Crystal & System & Functional & Remark & Enthalpy change from the free reactants at 298 K [kJ mol⁻¹] \\
\hline
post-reactive complex for GaF$_{3}$ + SnCl$_{4}$ → GaClF$_{2}$ + SnCl$_{3}$F (ligand exchange, gas phase) & spin-zero state & ωB97M-V//ωB97X-D3(BJ) & not checked against measurements & -111.0 \\
the reactant complex of the gas-phase protolysis ScCp2Cl + CH3OH → Sc(CH3O)CpCl + CpH & singlet & PW6B95-D3(BJ)//ωB97X-D3(BJ) & not checked against measurements & -78.7 \\
reactant-side complex in the gas-phase protolytic ligand exchange TaBr5 + (CH3)2NNH2 → Ta(CH3N(CH3)NH)Br4 + HBr & singlet state & PBE0-D3(BJ)//ωB97X-D3(BJ) & not checked against measurements & -108.7 \\
intermediate in the gas-phase exchange of ligands between Sn(CH$_{3}$)Cl and Al(CH$_{3}$)$_{3}$ to give Sn(CH$_{3}$)$_{2}$ and Al(CH$_{3}$)$_{2}$Cl & spin multiplicity 1, containing both the breaking and the forming bonds & PBE0-D3(BJ)//ωB97X-D3(BJ) & not checked against measurements & -91.9 \\
pre-reactive complex of the gas-phase protonolysis reaction Sc(N(CH$_{3}$)$_{2}$)3 + CH$_{3}$OH -> Sc(N(CH$_{3}$)$_{2}$)2(CH$_{3}$O) + HN(CH$_{3}$)$_{2}$ & spin-zero state & PBE0-D3(BJ)//ωB97X-D3(BJ) & not checked against measurements & -88.6 \\
initial complex formed between ScCl2F and HF in the gas phase before protolytic cleavage to ScClF2 and HCl & singlet state & ωB97M-V//ωB97X-D3(BJ) & not checked against measurements & -76.7 \\
reactant complex of the gas-phase abstraction Ru(cod)(CO)3 + OH → Ru(cyclo[CH2CH2CHCHCH2CHCHCH])(CO)3 + H2O & doublet; cod: 1,5-cyclooctadiene & r2SCAN-D4//ωB97X-D3(BJ) & not checked against measurements & -131.0 \\
intermediate of the gas-phase ligand exchange Ir(acac)3 + BH3 → IrH(acac)2 + BH2OC(CH3)(CHC(CH3)(O)) & singlet, with both the old and the new bonds; acac: acetylacetonate & PBE0-D3(BJ)//ωB97X-D3(BJ) & not checked against measurements & -98.7 \\
pre-reaction complex of the gas-phase protolysis MoClF$_{3}$ + HF → MoF$_{4}$ + HCl & triplet state & PW6B95-D3(BJ)//ωB97X-D3(BJ) & not checked against measurements & -31.8 \\
reactant complex (RC) of CoCl$_{2}$ + HN(CH$_{3}$)$_{2}$ → Co(N(CH$_{3}$)$_{2}$)Cl + HCl, a gas-phase protolysis & multiplicity = 4 & PBE0-D3(BJ)//ωB97X-D3(BJ) & not checked against measurements & -134.8 \\
the product complex of the gas-phase protolysis IrF6 + CH3SH → Ir(CH3S)F5 + HF & quartet & ωB97M-V//ωB97X-D3(BJ) & not checked against measurements; strong spin-orbit coupling is left out & -165.6 \\
product-side complex of the gas-phase protolysis Nb(N(CH$_{3}$)$_{2}$)5 + CH$_{3}$OH = Nb(N(CH$_{3}$)$_{2}$)4(CH$_{3}$O) + HN(CH$_{3}$)$_{2}$ & spin-zero state & PW6B95-D3(BJ)//ωB97X-D3(BJ) & not checked against measurements & -99.7 \\
the reactant complex of the gas-phase protolysis Ti(N(CH3)2)3Cp + HCOOH → Ti(N(CH3)2)3(HCOO) + CpH & singlet & PBE0-D3(BJ)//ωB97X-D3(BJ) & not checked against measurements & -50.0 \\
reactant complex of the gas-phase oxidative addition Cu(hfac) + NH3 → CuH(hfac)(NH2) & singlet; hfac: hexafluoroacetylacetonate & ωB97M-V//ωB97X-D3(BJ) & not checked against measurements & -127.4 \\
intermediate of the gas-phase silylation Ir(hfac)(CO)2 + SiH4 → Ir(SiH3)(CO)2 + Hhfac & singlet, whose only reacting bonds are the old Ir-O and the new Ir-Si; Hhfac: hexafluoroacetylacetone (enol), hfac: hexafluoroacetylacetonate & PBE0-D3(BJ)//ωB97X-D3(BJ) & not checked against measurements & -37.2 \\
pre-reaction complex of the gas-phase protolysis MoO$_{2}$(NH$_{2}$)Br + NH$_{3}$ → MoO$_{2}$(NH$_{2}$)$_{2}$ + HBr & spin-zero state & r2SCAN-D4//ωB97X-D3(BJ) & not checked against measurements & -56.9 \\
pre-reaction complex of the gas-phase oxidative addition RhCl(CO) + H$_{2}$S → RhH(SH)Cl(CO) & triplet state & ωB97M-V//ωB97X-D3(BJ) & not checked against measurements & -60.4 \\
the product complex of the gas-phase ligand exchange MoCp2Cl2 + Al(CH3)3 → Mo(CH3)Cp2Cl + Al(CH3)2Cl & singlet & ωB97M-V//ωB97X-D3(BJ) & not checked against measurements; spin-contaminated & -167.5 \\
entrance-channel complex of the gas-phase MoOCl$_{3}$ + N$_{2}$H$_{4}$ → Mo(NH$_{2}$NH)(OH)Cl$_{3}$ addition & spin-1/2 state & PW6B95-D3(BJ)//ωB97X-D3(BJ) & not checked against measurements & -131.1 \\
reactant complex of the gas-phase ligand exchange Sb(N(CH3)2)3 + Al(CH3)3 → Sb(N(CH3)2)2(CH3) + Al(N(CH3)2)(CH3)2 & spin-zero state & PBE0-D3(BJ)//ωB97X-D3(BJ) & not checked against measurements & -104.1 \\
reactant complex of the gas-phase ligand exchange Ru(acac)2(CO)2 + BH3 → RuH(acac)(CO)2 + BH2OC(CH3)(CHC(CH3)(O)) & singlet; acac: acetylacetonate & PW6B95-D3(BJ)//ωB97X-D3(BJ) & not checked against measurements & -74.9 \\
reactant-side complex in the gas-phase protolytic ligand exchange ScBr3 + (CH3)2NNH2 → Sc(CH3N(CH3)NH)Br2 + HBr & singlet state & ωB97M-V//ωB97X-D3(BJ) & not checked against measurements & -186.6 \\
pre-reaction complex of the gas-phase protolysis Ta(CH$_{3}$)$_{3}$(OH)Cl + H$_{2}$O → Ta(CH$_{3}$)$_{3}$(OH)$_{2}$ + HCl & spin-zero state & PW6B95-D3(BJ)//ωB97X-D3(BJ) & not checked against measurements & -20.7 \\
reactant complex of the gas-phase oxidative addition Ru(tmm)(CO)2 + H2S → RuH(tmm)(SH)(CO)2 & singlet; tmm: trimethylenemethane & r2SCAN-D4//ωB97X-D3(BJ) & not checked against measurements & -108.8 \\